DFT results

crystal; system; method; remark; transition-state energy relative to that on the clean surface, both referenced to the gas phase [eV]
the reaction Ir(hfac)(CO)2* → Ir(CF3C(O)CC(CF3)O)(CO)2* + H* on Ir(211) precovered with 2.2 B per nm²; 1.82 nm² cell, hfac: hexafluoroacetylacetonate; optB88-vdW//rev-vdW-DF2; "the same calculation in rev-vdW-DF2 missed its lab check on clean surfaces' barriers; it binds differently on the clean surface"; 0.38
reaction Rh(CH2CHCHCH2)(Cp)* → Rh(Cp)* + CH2CHCHCH2* on Rh(111) precovered with 10.2 O per nm²; supercell area of 1.57 nm²; r2SCAN+rVV10//rev-vdW-DF2; "the same calculation in rev-vdW-DF2 missed its lab check on clean surfaces' barriers; DFT didn't follow the whole path; the slab's lower magnetic state isn't used; the clean surface's value is doubtful; it binds differently on the clean surface"; 1.85
the reaction Ti(CH3)Cl3* → Ti(CH3)Cl2* + Cl* on Si-terminated C54-TiSi2(111) precovered with 8.8 CH3 per nm²; 1.36 nm² cell; rev-vdW-DF2; "this method missed its lab check on clean surfaces' barriers; the barrier may be too high, as the path starts above the reactants' lowest state; the surface itself rearranges; the layer rearranges into a higher form than its reference, and a lower one may exist; may include a further rebuilding of the surface; it binds differently on the clean surface"; 1.89
AlH(CH3)2* → AlH(CH3)* + CH3* on the (001) face of θ-CuAl2, Al-terminated, with 2.2 hfac nm⁻² preadsorbed; 1.83 nm² cell, hfac: hexafluoroacetylacetonate; r2SCAN+rVV10//rev-vdW-DF2; "the same calculation in rev-vdW-DF2 missed its lab check on clean surfaces' barriers; counts from the reactant's rearranged layer; the search may have missed a lower arrangement of the layer; the clean surface's cell may differ in width"; 0.16
reaction Co(acac)2* → Co(CH3C(O)CHC(CH2)O)(acac)* + H* on Co/Si-terminated CoSi(100) precovered with 1.9 acac per nm²; 1.56 nm² cell, acac: acetylacetonate; RPBE//rev-vdW-DF2; it binds differently on the clean surface; 2.25
surface reaction of adsorbed Si2H6 with adsorbed F, giving adsorbed SiH3SiH2 and HF, on Si-terminated tetragonal WSi2(112) carrying 14.5 pre-adsorbed F per nm²; supercell area of 1.24 nm²; RPBE//rev-vdW-DF2; "the layer has a lower arrangement that the search missed; the surface itself rearranges; the layer rearranges into a higher form than its reference, and a lower one may exist; may include a further rebuilding of the surface"; 2.56
reaction Me-amd* → CH3NC(CH3)NCH2* + H* on Ru(10-15) precovered with 17.7 Si per nm²; 1.35 nm² cell, Me-amd: N,N'-dimethylacetamidinate; optB88-vdW//rev-vdW-DF2; "the same calculation in rev-vdW-DF2 missed its lab check on clean surfaces' barriers; the surface itself rearranges; the layer is metastable; a lower path, on which other bonds change too, may exist"; 1.36
H abstraction, Mo((CH3)3CN)2(N(CH3)2)2(ads) → Mo((CH3)3CN)2(CH3NCH2)(N(CH3)2)(ads) + H(ads), on Mo(321) with 5.4 Si atoms/nm² preadsorbed; supercell area of 1.67 nm²; rev-vdW-DF2; "this method missed its lab check on clean surfaces' barriers; the clean surface's value is doubtful"; 1.85
SiH2I2* → SiHI2* + H* step on PtSi(011) with Si termination, axes b < a < c, and 6.3 Cl per nm² preadsorbed; supercell area of 1.58 nm²; optB88-vdW//rev-vdW-DF2; "the same calculation in rev-vdW-DF2 missed its lab check on clean surfaces' barriers; the surface itself rearranges; it binds differently on the clean surface"; 1.18
the reaction HCN* → CH* + N* on Si-terminated NbSi2(10-12) precovered with 3.9 Si per nm²; 1.53 nm² cell; optB88-vdW//rev-vdW-DF2; "the same calculation in rev-vdW-DF2 missed its lab check on clean surfaces' barriers; the search may have missed a lower arrangement of the layer; the clean surface was searched harder than the layer"; 0.71
surface reaction CH2CHCH2* → CH2CHCH* + H* on nickel-terminated δ-Ni2Si(100) (axes b < a < c) precovered with 11.5 silicon atoms/nm²; supercell area of 1.05 nm²; RPBE//rev-vdW-DF2; "the barrier may be too high, as the path starts above the reactants' lowest state; the surface itself rearranges"; -0.12
*Co(CH2CHCH2)(CO)3 decomposition to *Co(CO)3 + *CH2CHCH2 over the Si-terminated (111) facet of CoSi2 already covered by 6.1 Co adatoms per nm²; supercell area of 1.49 nm²; RPBE//rev-vdW-DF2; "the barrier may be far too high, as the path may not begin at the reactant's lowest pose; a lower path, on which other bonds change too, may exist; only an estimate, as no saddle converged; it binds differently on the clean surface; the clean surface's value is doubtful"; -1.21